Calculated properties

Q: What does DD-PBE0 on HSE06 geometries give for a substitutional Co atom (Co_C) in diamond (carbon) (charge -2, spin 3/2, about Td symmetry, nucleus: C with 4 C at 1.49 to 1.56 Å, 2.56 Å from the atom with the most spin, mean of 12 alike)?
A: The isotropic ¹³C hyperfine coupling a is 0.48 MHz, the axial ¹³C hyperfine coupling b (A∥ = a + 2b) is 0.83 MHz and the net spin on the atom (in its Voronoi cell) is 0.014 electrons.

Task: estimate the PBEsol on HSE06 geometries result for a vanadium substitutional on Si in 3C-silicon carbide in F-43m (3C polytype, charge 0, spin 1/2, about D2d symmetry, nucleus: C with 3 Si at 1.87 to 1.88 Å and 1 V at 1.96 Å, 1.96 Å from the atom with the most spin, mean of 4 alike) (remark: not a gapped ground state in this method).
Answer: isotropic ¹³C hyperfine coupling a -10.7 MHz, axial ¹³C hyperfine coupling b (A∥ = a + 2b) 0.41 MHz and net spin on the atom (in its Voronoi cell) -0.003 electrons